DFT results

BEEF-vdW predicts that a (110) thin film of Ta5Mo4Co (~9 Å thick) has a workfunction of 4.83 eV.
HSE06 gives the (10-10) surface of YAgSn [P63mc] (8.1 Å film) a workfunction of 4.40 eV.
r2SCAN predicts that the Ta4WRu(110) surface [P4/mmm] (4.5 Å thin film) has a workfunction of 4.50 eV.
PBEsol gives the (10-10) surface of Sc3Ir2In3 [P-62m] (6.4 Å film) a workfunction of 3.70 eV.
HSE06 predicts that the (311) surface of RhIn2 [Fm-3m] (11.4 Å film) has a workfunction of 4.00 eV.
PBEsol predicts that the ScRu4Sn6(001) surface [I-42m] (9.8 Å thin film) has a workfunction of 4.71 eV.
r2SCAN gives the Ti2MoNi(110) surface [P4/mmm] (6.6 Å thin film) a workfunction of 4.35 eV.
HSE06 predicts that the SrLa2(10-10) surface [P-3m1] (6.6 Å thin film) has a workfunction of 2.65 eV.
PBEsol predicts that the Cr2Rh3Zn(110) surface [P4/mmm] (8.5 Å thin film) has a workfunction of 4.71 eV.
PBEsol predicts that the NiAuSn4(001) surface [P21/c] (9.9 Å thin film) has a workfunction of 4.34 eV.
HSE06 predicts that the HfB12(001) surface [Fm-3m] (7.3 Å thin film) has a workfunction of 5.47 eV.
r2SCAN+D3(BJ)-ATM+SOC predicts that the (001) surface of ScHf4N4 [I4/m] (9.0 Å film) has a workfunction of 2.53 eV.